Simulation summary

- amorphous SiO₂ with an OH coverage of 4.1 nm⁻², etch step (*O)SiF3 + HF(g) + NH3(g) → *OH + NH3(g) + SiF4(g) (HF breaking the last Si-O back bond, with NH3 as the proton's relay; once the site has reacted with 1 HF), Si site, starting bonds (Å): F 1.56, F 1.57, F 1.57, O 1.59, cell 1.45 nm²: r2SCAN+rVV10 (remark: one patch of a glass that a learned potential made; one site of one small amorphous model; the saddle covers only a later part of the step; the surface is metastable, as it has a lower form) Si-F distance at the transition state (a bond that the reaction forms) 1.57 Å, N-H distance at the transition state (a bond that the reaction forms) 1.01 Å, O-H distance at the transition state (a bond that the reaction forms) 1.16 Å, F-H distance at the transition state (a bond that the reaction breaks) 3.66 Å, N-H distance at the transition state (a bond that the reaction breaks) 1.35 Å, Si-O distance at the transition state (a bond that the reaction breaks) 2.62 Å